Formula, System, Functional, Remark, Result
"hydrogenated amorphous silicon carbide (a-SiC:H, 42 at.% H, Si₄₀C₄₄H₆₀ cell)", "reaction Si-CH3 + HBr → Si-Br + CH4 of one molecule with one Si-CH3 bond, reacting bond Si–C, d = 1.87 Å, one site picked for a low TS, attacked Si: 1 H, 3 C neighbours, leaving C: 3 H, 1 Si neighbours at 107°, 112°, 114° to the bond", PBE0-D3(BJ) on r2SCAN+rVV10 geometries, "barely checked against measurements; the glass is a bond-switching model; probably about 0.2 eV too low, to judge by coupled cluster on molecules; a higher saddle may lie on the way", transition-state energy (relative to the free gas and the empty glass) 0.70 eV; activation barrier (from the molecule's lowest state beside the bond) 0.74 eV
β-Si3N4(0001) with 6.0 NH2 and 6.0 NH per nm², "reaction N-SiH2(NEt2)* + NH2 → N-SiH(NH2)(NEt2)* + H (ligand's substitution by a radical; following N-H* + SiH2(NEt2)2 → N-SiH2(NEt2)* + HNEt2; the grafted Si is bonded to one NH of the surface), 1.50 nm² cell", HSE06-D3(BJ)//r2SCAN+rVV10 with a ωB97M-V cluster correction, not checked against measurements; a barrierless path may exist; a higher saddle may lie on the way; a lower path may exist, transition-state energy (relative to the separated reactants) 0.12 eV; reverse barrier (from the adsorbed products) 0.93 eV
a-Nb₂O₅, "reaction Nb-O + CH3OH → Nb-OCH3 + H-O of one molecule with one Nb-O bond, for one representative 2.15 Å Nb–O bond, attacked Nb coordinated by 6 O, leaving O by 3 Nb, at 118° and 131° to the breaking bond", r2SCAN on r2SCAN+rVV10 geometries, "barely checked against measurements; a learned potential made the glass; other bonds change too; probably about 0.2 eV too low, to judge by coupled cluster on molecules; the search is unsure in glasses with a metal; the attacked bond doesn't fully break", transition-state energy (relative to the free gas and the empty glass) 2.20 eV
"H-containing amorphous SiOCN (11 at.% H, simulated as Si₄₀O₄₀N₁₈C₁₀H₁₄)", "reaction Si-O + H2S → Si-SH + H-O of one molecule with one Si-O bond, one representative 1.66 Å bond in a 120° Si–O–Si linkage, with 2 O, 1 N and 1 C ligands on the attacked Si and 2 Si on the leaving O", r2SCAN on r2SCAN+rVV10 geometries, "barely checked against measurements; the glass is a bond-switching model; probably about 0.2 eV too low, to judge by coupled cluster on molecules; the attacked bond doesn't fully break", transition-state energy (relative to the free gas and the empty glass) 2.86 eV; activation barrier (from the molecule's lowest state beside the bond) 2.49 eV